Simulation summary

AsCuO4Pb (P-1), under biaxial strain of +1.5% in the (001) plane, other dimensions fixed by DFT (r2SCAN) (remark: without LO-TO splitting) -> top optical phonon 807 cm-1
BeCaHP (P3m1) by MACE-MPA-0 (machine-learned potential) (remark: without LO-TO splitting) -> top optical phonon 1372 cm-1
CCdN2 (R-3m), (0001) in-plane biaxial strain of -1% by DFT (r2SCAN) (remark: without LO-TO splitting) -> top optical phonon 2052 cm-1
GaMg3N (Pm-3m) by PET-OMAD-S (machine-learned potential) (remark: without LO-TO splitting) -> top optical phonon 482 cm-1